DFT results

Crystal	Symmetry	System	Theory	Remark	Result	experimental value
one Pt atom filling a monovacancy 2.4 Å beneath the Al(111) surface	-	-	r2SCAN+rVV10 on rescaled rev-vdW-DF2 geometries	the same calculation in rev-vdW-DF2 missed its lab check on pure metals; reference state: run without spin, though it may be magnetic	segregation energy E_seg with respect to the same type of site at a depth of 4.7 Å (negative if this site is favoured) 0.02 eV	-
a Si vacancy near the interface of Si3N4 on Si(001)	-	2.5 Å into the Si from interface 2, at a site bonded to 4 Si	HSE06	one site in one model; one charge is only metastable; includes a wider rearrangement of the stack; not converged with the cell's size; this method missed its lab check	(0/-1) charge transition level above the Si VBM 1.14 eV; (0/-1) charge transition level below the CBM of Si -0.01 eV; E_t − E_v (0/-1), a-Si₃N₄ 2.56 eV; E_CBM(a-Si₃N₄) − ε(0/-1) 1.89 eV	-
cubic Sc₃PbC	Pm3̄m, #221	-	r²SCAN	-	unit cell dimension a 4.546 Å	a = 4.528 Å (cubic antiperovskite)
an isolated pair of neutral Y and Tc atoms	-	lowest electronic state found, spin-unrestricted	scalar-relativistic MP2	less sure, as one determinant describes the pair poorly; unlike r2SCAN's	twice the total spin projection (2S_z) at 1.8 Å 0.00; twice the total spin projection (2S_z) at 2 Å 0.00	-
MoFCl⁺ + Cl + 2e⁻ channel in electron ionization of gaseous MoFCl₂	-	-	ωB97M-V//ωB97X-D3(BJ)	not checked against measurements	thermodynamic energy threshold E_thr at 0 K 12.80 eV	-
amorphous phase of In-Ga-Zn-O with 2:1:2 cation stoichiometry	-	O atom (bonded to 1 Ga and 2 Zn at 1.81 to 1.93 Å), quenched, defect-free, sample ID 2	r²SCAN	such values missed their lab check; a learned potential made the glass	NQCC C_Q for ¹⁷O 4.60 MHz; quadrupolar asymmetry parameter η_Q 0.59	-
single In adatom on uncoated InP(110)	-	-	transition-state theory on HSE06//r2SCAN+rVV10 with r2SCAN+rVV10's prefactor	the same calculation in r2SCAN+rVV10 missed its lab check on barriers	single-path hopping rate in the most favourable direction at 25 °C 1.2e+09 s⁻¹; single-path hopping rate in the most favourable direction at 100 °C 5e+09 s⁻¹; single-path hopping rate in the most favourable direction at 250 °C 2.5e+10 s⁻¹; single-path hopping rate in the most favourable direction at 400 °C 6e+10 s⁻¹	-
diamond (carbon)	-	O in an interstitial position, lowest formation energy configuration for each q	HSE06	-	minimum principal component of the elastic dipole tensor for q = 0 (positive = expansive) 7.1 eV; P_2 (q = 0), elastic dipole tensor eigenvalue with P_1 ≤ P_2 ≤ P_3 (positive for expansion) 10.3 eV; highest principal component of the elastic dipole tensor, P_max (charge state 0, positive for expansion of the host) 67.3 eV	-
polar Pca2₁ phase of ZrO₂ with 6.25 cat.% Sc and compensating vacancies on 1.56% of O sites	-	(111) film under -1% biaxial strain, one quasirandom Zr₃₀Sc₂O₆₃ supercell, lowest of the unconstrained polarization-reversal paths found, 32 f.u. reversed	LDA	not checked against measurements; its saddle is one of uniform reversal	polarization switching barrier 19.6 meV per formula unit	-
complex formed between Si(OCH₃)₃(CH₂CH₂CH₃) and Si(O)(OSiH₃)₃ in the gas phase before they react to yield Si(OCH₃)₃(CH₂CHCH₃) and Si(OH)(OSiH₃)₃	-	doublet; second reactant: a molecular model of a non-bridging oxygen, which is an Si-O radical; surface modeled: silica	PW6B95-D3(BJ)//ωB97X-D3(BJ)	not checked against measurements	relative enthalpy ΔH at 298 K (isolated reactants taken as zero) -48.4 kJ mol⁻¹	-
hexagonal gallium nitride	-	complex formed by Fe substituting for Ga and the N vacancy, charge +3, spin 5/2, about C3v symmetry, nucleus: Ga with 4 N at 1.91 to 2.00 Å and 1 Fe at 2.71 Å, 2.71 Å from the atom with the most spin, mean of 3 alike	r2SCAN on HSE06 geometries	-	atomic spin population (Voronoi partitioning) 0.004 electrons	-
polar o-phase (Pca21) Hf₀.₅Zr₀.₅O₂ (001) film with 8 layers of metal ions and vacuum on both sides	-	P ∥ c, alt. Hf/Zr planes, F⁻ ads. on (+) face, O swapped for F on (−) face, 1 each per 26 Å²	LDA on r2SCAN+rVV10 geometries	not checked against measurements	surface energy per unit area (mean of both faces, relative to the crystal and free HF and H2O at 0 K) 1.17 J/m2; E_form referenced to monoclinic P21/c bulk and free molecular HF and H₂O at 0 K 285.5 meV per cation; energy of the parent bulk crystal relative to the bulk monoclinic (P21/c) phase 43.9 meV per cation; difference in vacuum energy level, positively poled face minus negatively poled face -0.78 eV	-
amorphous Ta2O5 with 4.7 OH per nm²	-	reaction [C2H3O2]* + HfCl4 → Cl* + [C2H3O2]HfCl3* at a full inhibitor layer of acetic acid (bound by AcOH + OH* → C2H3O2* + H2O; 3.9 per nm²), less one molecule per cell,, 1.27 nm² cell, gas at 10 Pa	transition-state theory on ωB97M-V//r2SCAN+rVV10	not checked against measurements; from a constrained structure, not a true saddle; one patch of a glass that a learned potential made; the slab has a lower form; with estimated vibrations	log10 of the first-order rate constant for reaction of the adsorbed species, in s⁻¹, at 250 °C 10.5	-
free-standing fluorite (Fm-3m) CeO₂(100) slab with 5 cation layers	-	clean slab	one-shot HSE06 on r2SCAN+rVV10 orbitals and geometries	not checked against measurements; one-shot gaps come out too wide in this compound; the k-mesh can miss a band edge	mean of the top- and bottom-surface EAs 3.58 eV; calculated electronic band gap (counting any surface states) 4.18 eV	-
w-AlN:Ga with Ga at 16.7% of cation sites	-	zero stress, single Al₄₀Ga₈N₄₈ SQS, lowest-energy unconstrained switching path found, 48 f.u. reversed	r2SCAN+rVV10	-	V/N_cation at the transition state 21.50 Å3; c/a ratio at the transition state 1.627; calculated electronic band gap (at the transition state) 3.98 eV	-
ligand dissociation step CpAl(N(CH₃)₂) → Al(N(CH₃)₂) + Cp on NiAl(110) (Al/Ni-terminated, all species adsorbed)	-	-	harmonic transition-state theory on RPBE//rev-vdW-DF2	no saddle was found on the path	log10 of the rate constant of the forward reaction in s⁻¹ at 200 °C 4.8; log10 of the rate constant of the forward reaction in s⁻¹ at 300 °C 6.5; log10 of the rate constant of the forward reaction in s⁻¹ at 400 °C 7.7; common logarithm of the rate constant of the back reaction in s⁻¹ per site, at 300 °C and unit coverages 10.5	-
tetragonal ditantalum silicide	I4/mcm, #140	randomly distributed substitutional Si on Ta sites, defect-to-lattice-site ratio 6.2:100, corresponding to 9% of the tantalum positions	r2SCAN on PBEsol geometries	-	density of states at the Fermi level 0.50 states/(eV atom)	-
bixbyite In2O3	Ia-3	interstitial Cu	r2SCAN with HSE06 band edges + a hydrogenic model with r2SCAN's band mass	a lower state may be missing; less sure for a partly filled d or f shell; the host's gap may be too narrow	(+1/0) CTL above the VBM 2.58 eV; donor ionization energy (+1/0) 0.03 eV	-
4H-SiC	P63mc	Sc on Si's site next to interstitial C, 4H polytype, charge +1, Cs symmetry, local vibrational mode: the only one, mainly a stretch of C-C	HSE06 at r2SCAN's lattice	-	vibrational frequency in the harmonic approximation 1833 1/cm	-
gas-phase reaction Zr(NMe2)3(NEtMe) → Zr(NHMe)(NMe2)3 + C2H4	-	-	ωB97M-V//PBE0-D3(BJ)	not checked against measurements	ΔH_rxn at 298 K 87.6 kJ mol⁻¹; reaction Gibbs free energy at 298 K and 1 bar 35 kJ mol⁻¹; reaction Gibbs free energy at 500 K and 1 bar -2 kJ mol⁻¹; reaction Gibbs free energy at 700 K and 1 bar -38 kJ mol⁻¹	-
SiH₃(NiPr₂) on clean Ta(110)	-	coverage 0.81 per nm², reacted: split into SiC6H14N (on Ta) and 3 × H (on Ta), 3 Si-H bonds opened	rev-vdW-DF2	the same calculation in r2SCAN+rVV10 missed its lab check; other products may be lower	reactive adsorption energy relative to the gas-phase molecule (negative = exothermic) -4.89 eV	-
a-Al₂O₃ (7.2 OH/nm²)	-	reaction [C2H3O2]* + MoCl5 → Cl* + [C2H3O2]MoCl4* at a full inhibitor layer of acetic acid (bound by AcOH + OH* → C2H3O2* + H2O; 5.4 per nm²), simulation cell cross-section 1.11 nm²	r2SCAN+rVV10	not checked against measurements; one patch of a glass that a learned potential made; other bonds change too; the reference layer relaxed to a lower form; the slab has a lower form	ΔE_rxn (separated reactants → adsorbed products) -0.22 eV	-
OH-terminated α-cristobalite SiO₂(101), 4.9 single SiOH/nm²	-	reaction OH* + MeSO3H → O3SMe* + H2O (surface group's replacement), periodic surface cell, 1.63 nm²	transition-state theory on HSE06-D3(BJ)//r2SCAN+rVV10	not checked against measurements	lg(k/s⁻¹), adsorbed state → TS, at 400 °C 4.9	-
one adsorbed Cu atom at a B-type step (triangular microfacet) of Cu(111) with an alternating Cu–Ge step edge	-	-	GGA-PBEsol	the same calculation in r2SCAN+rVV10 missed its lab check on metal adatoms; the added element's arrangement is assumed	adsorption energy at the step foot, relative to the free atom (negative = bound) -3.678 eV	-
tetragonal tantalum trialuminide	I4/mmm, #139	off-center Cl_Ta, D0_22 structure	r2SCAN + defect scattering theory	not checked against measurements; only the initial slope, as a whole at.% may add far less; spin-orbit coupling would change it	Δρ_0,avg/c in the dilute limit 96.1 μΩ cm per at.%; a-axis residual resistivity per atomic percent in the dilute limit 107 μΩ cm per at.%; residual resistivity increase per at.% of defects along [001], dilute limit 74.1 μΩ cm per at.%	-
rutile-phase TiO₂ doped substitutionally with 1 In in place of Ti and interstitially with 1 Li per 8 formula units	-	stress-free P1 cell, most stable atomic arrangement found, axes from the ideal rutile unit cell (a ≤ b)	r2SCAN+rVV10	not checked against measurements	unit-cell dimension a 4.623 Å; unit-cell dimension b 4.762 Å; c 2.973 Å; V/Z 32.71 Å3; maximum lattice angle deviation from 90° 1.4 degrees	-
baddeleyite-type hafnium oxide	-	complex formed by Ca substituting for Hf and N substituting for O, charge +1, at a 3-fold site of O, C1 symmetry, local vibrational mode: the only one, mainly a stretch of O-N	PBEsol at r2SCAN's lattice	its lab check passed, but had no case like this	vibrational frequency in the harmonic approximation 1359 1/cm	-
aqueous reaction HOOCCOOH + Sn(OH)3(OGa(OH)2(H2O)) → Sn(OH)3(OC(O)(C(O)(OH))) + Ga(OH)3(H2O)	-	1 M undissociated species in pure water, implicit solvent only	ωB97M-V/SMD//B3LYP-D4	checked against only a few measurements	reaction Gibbs energy Δ_rG at 25 °C -4.6 kJ mol⁻¹; reaction electronic energy 9.8 kJ mol⁻¹	-
Ru(0001) surface with a 1/4 ML p(2×2) oxygen adlayer in hcp hollow sites	-	Cl atom (bonded to Mo, and to 2 Ru of the surface) of intact adsorbed MoOCl4, adsorbed at a surface density of 0.99 × 10¹⁴ per cm²	RPBE ΔSCF on r2SCAN+rVV10 geometries	not checked against measurements; at best metastable, as a reacted form is lower	Cl 2p3/2 BE shift (after adding the work function of the surface without adsorbates, reference: Cl attached to Mo in MoOCl₄ vapor) -1.82 eV	-
Sr-Sn co-doped wurtzite AlN with 12.5% Sr and 12.5% Sn on the cation sites	-	stress-free, Al₃₆Sr₆Sn₆N₄₈ SQS supercell, one configuration, monodomain	LDA	not checked against measurements	elastic stiffness C11 286 GPa; elastic stiffness C12 124 GPa; elastic stiffness C13 102 GPa; elastic stiffness C33 285 GPa; elastic stiffness C44 79 GPa	-
amorphous In-Ga-Zn oxide (In:Ga:Zn = 1:3:2)	-	Zn atom (bonded to 4 O; 3.68 Å from the defect) at an O vacancy (charge 0; the missing O was bonded to 2 In and 1 Ga; nearest metals Ga at 1.6 Å, In at 1.7 Å, In at 2.2 Å, Zn at 2.7 Å and Ga at 2.7 Å)	HSE06 on r2SCAN geometries	such values missed their lab check; a learned potential made the glass	QCC C_Q for Zn-67 -17.2 MHz	-
amorphous Ta₅₀Si₂₀N₃₀ with one Ta atom replaced by Li	-	averaged over the different sites	r²SCAN	not checked against measurements; a learned potential made the glass; some hops end in hardly any well; only 2 sites gave a value; sites were chosen for an easy hop of the host's atom	E_m into a neighbouring V_Ta 0.28 eV; activation energy of the vacancy hop relative to that of Ta itself (difference in barriers minus vacancy binding) -1.53 eV	-